{"compound": "ScAl2BN4", "space_group": "Pm, No. 6", "method": "RS-DDH", "calculated band gap Eg [eV]": 4.7}
{"compound": "NbIrSi", "space_group": "F-43m, No. 216", "method": "evGW0@PBEsol", "calculated band gap Eg [eV]": 0.9}
{"compound": "NbNi3", "space_group": "Pm-3m", "method": "GW (G0W0@PBE)", "calculated band gap Eg [eV]": 0.0}
{"compound": "GaB2NSb2", "space_group": "P3m1, No. 156", "method": "DFT-LDA", "calculated band gap Eg [eV]": 0.0}
{"compound": "Cu2SnS3", "space_group": "Imm2, No. 44", "system": "+2% biaxial strain parallel to (001), zero out-of-plane strain", "method": "HISS", "remark": "doubtful", "calculated band gap Eg [eV]": 1.1}
{"compound": "RuPb4P4", "space_group": "P1, No. 1", "method": "SOGGA11", "calculated band gap Eg [eV]": 0.0}
{"compound": "CdHgBe2Te4", "space_group": "P3m1, No. 156", "method": "HSE", "calculated band gap Eg [eV]": 1.4}
{"compound": "YMn2Ge2", "space_group": "I4/mmm, No. 139", "method": "GGA-PBEsol", "calculated band gap Eg [eV]": 0.0}
{"compound": "PtCuPS2", "space_group": "Cmc2_1, No. 36", "method": "HSE", "calculated band gap Eg [eV]": 0.8}
{"compound": "Hg6Se5Te", "space_group": "P3m1, No. 156", "system": "cell parameters taken from Cd6Se5Te", "method": "r²SCAN", "calculated band gap Eg [eV]": 0.0}
{"compound": "TaNbMo6", "space_group": "P4/mmm", "method": "HISS", "calculated band gap Eg [eV]": 0.0}
{"compound": "MgHfO3", "space_group": "R32, No. 155", "method": "r²SCAN", "calculated band gap Eg [eV]": 4.7}